{"compound": "NiAlCl6", "space_group": "C2/m", "system": "+4.5% biaxial strain in the (100) plane, other dimensions held", "method": "HSE06", "largest local spin magnetic moment μ_spin [Bohr magnetons]": 1.066}
{"compound": "Na6CrFeSi2C2O14", "space_group": "Pm", "system": "+1.5% shear strain between [010] and [100]", "method": "HSE06", "remark": "not the ground state", "largest local spin magnetic moment μ_spin [Bohr magnetons]": 4.129, "strain energy per atom [meV/atom]": 0.287, "shear stress [GPa]": 0.535}